Computed values

[r²SCAN] RuSeZr (F-43m), using the ZrRuTe cell parameters: average nearest-neighbor distance = 2.724 Å, average Se-site bond length (4 nearest neighbors) = 2.724 Å
[PET-OMat-S (machine-learned potential)] In2SeY2 (R-3m): bulk elastic modulus = 57 GPa